Computed values

Formula  Symmetry  Theory  Magnetic moment [μB/atom]
CaAgUCl6 (calcium silver uranium chloride)  P-6, no. 174  r²SCAN+rVV10  0.0
Ni5Al2Si  I4/mmm  r²SCAN  0.0
tetradymite-type Sb2Te2Se  -  PBE  0.0
NaSrP  P-62m  LAK  0.0
Sc(CN2)Cl  Cmmm  r²SCAN  0.0
double perovskite Ba2MnWO6  Fm-3m  PBE+U  0.0
ReSeS  F-43m  r²SCAN+rVV10  0.0
CsCuCl2 (cesium copper chloride)  I4/mcm, no. 140  r²SCAN  0.0
Li4SrAs2 (lithium strontium arsenide)  R-3m, no. 166  HSE06  0.0
LiCrO2 (lithium chromium oxide)  I41/amd, no. 141  r²SCAN+U  0.0
Na7LiTe (sodium lithium telluride)  P4/nmm, no. 129  PBE  0.0
NiZnGe (nickel zinc germanide)  Pnma, no. 62  r²SCAN  0.0